Ge at the Σ17 (530)[001] symmetric tilt grain boundary in bcc Mo, substituting on the most open Mo site, one solute atom per 0.87 nm² by DFT-r2SCAN (remark: this method missed its lab check) => segregation energy from a substitutional site in bulk Mo (negative if bound) -0.34 eV